Ga3Al3P4Sb2 in Pmm2, As substituting for Sb (next to 4 Ga), 1 in 4 / PET-MAD-S 1.6 (machine-learned potential) / energy of substitution -0.57 eV
Ti6CN5 in P-1, B substituting for N (site 1 of 3), 1 in 10 / PBEsol / energy of substitution 2.78 eV
ZnSiPAs in Cc, Ga_Si center, 1 out of 8 / MACE-MPA-0 (machine-learned potential) / energy of substitution 0.00 eV
wurtzite CdTe in P63mc, Cl_Te center, 1 out of 18 / PET-MAD-S 1.6 (machine-learned potential) / energy of substitution -0.35 eV
GeSi3O8 in Cmmm, Al_Ge center, 1 out of 4 / r2SCAN / energy of substitution -2.38 eV
Sc3InN4 in C2/m, Ga_In center, 1 out of 4 / PBEsol / energy of substitution -0.49 eV
YSc2InN4 in Pmmm, C_N center (next to 2 In, 2 Sc and 2 Y), 1 out of 16 / PBE (remark: doubtful: it includes the strain energy of another functional's geometry) / energy of substitution 3.46 eV
NiAs-type TiAs in P63/mmc, Co_Ti center, -0.8% biaxial strain in the (0001) plane, 1/18 doping / PBEsol / energy of substitution 2.06 eV
HfNbCN in R3m, Mo_Hf center, 1 out of 7 / MACE-MPA-0 (machine-learned potential) / energy of substitution 2.49 eV
In2Fe2CSe in P4mm, Cl_Se center, 1 out of 4 / PET-OMat-S (machine-learned potential) / energy of substitution 0.67 eV
D019 Ti3Ga in P63/mmc, In_Ga center, 1 out of 6 / PBEsol / energy of substitution 0.88 eV
Cd3Se2Te in P3m1, As_Se center (site 1 of 2), 1 out of 18 / r2SCAN+D4 (remark: doubtful: it includes the strain energy of another functional's geometry) / energy of substitution 2.01 eV